Calculations on SiH(CH3)3* → SiH(CH3)2* + CH3* on Mo(110) precovered with 8.0 Cl atoms/nm² (1.12 nm² of surface per periodic cell) with harmonic transition-state theory on optB88-vdW//rev-vdW-DF2 (remark: the same calculation in rev-vdW-DF2 missed its lab check on clean surfaces' barriers; the barrier may be too high, as the path starts above the reactants' lowest state; the layer rearranges into a higher form than its reference, and a lower one may exist; may be too fast, as any rise to the separated fragments isn't counted) yield a log10(kf/s⁻¹) at 200 °C of -17.0, a log10(kf/s⁻¹) at 300 °C of -12.3, a log10(kf/s⁻¹) at 400 °C of -8.9 and a log10(reaction probability per collision from the gas) at 300 °C, site blocking by the layer ignored of -24.1.

Calculations on the reaction CH3CH2OH* → CH3CHOH* + H* on Ir(111) precovered with 2.5 Me-amd per nm² (1.61 nm² cell, Me-amd: N,N'-dimethylacetamidinate) with harmonic transition-state theory on optB88-vdW//rev-vdW-DF2 (remark: the same calculation in rev-vdW-DF2 missed its lab check on clean surfaces' barriers) yield a log10(kf/s⁻¹) at 200 °C of 3.6, a log10(kf/s⁻¹) at 300 °C of 5.2, a log10(kf/s⁻¹) at 400 °C of 6.3 and a log10 of the reverse rate constant in s⁻¹ at 300 °C, per site at unit coverages of 5.7.

Calculations on dissociation of adsorbed Rh(C2H4)(acac) into adsorbed Rh(C2H4) and adsorbed acetylacetonate on the (100) surface of Rh (acac: acetylacetonate) with harmonic transition-state theory on optB88-vdW//rev-vdW-DF2 (remark: the same calculation in rev-vdW-DF2 missed its lab check on barriers) yield a log10(kf/s⁻¹) at 200 °C of 8.3, a log10(kf/s⁻¹) at 300 °C of 9.1, a log10(kf/s⁻¹) at 400 °C of 9.7 and a log10 of the reverse rate constant in s⁻¹ at 300 °C, per site at unit coverages of 9.9.

Calculations on the reaction N2O* → N2* + O* on Ru(0001) precovered with 2.9 TMM per nm² (1.02 nm² cell, tmm: trimethylenemethane) with harmonic transition-state theory on RPBE//rev-vdW-DF2 (remark: the saddle has no imaginary mode on a rigid slab; the saddle is mainly another motion than the bond's breaking; the reactant is unbound in this method, so this means little) yield a log10(kf/s⁻¹) at 200 °C of 12.1, a log10(kf/s⁻¹) at 300 °C of 12.4 and a log10(kf/s⁻¹) at 400 °C of 12.5.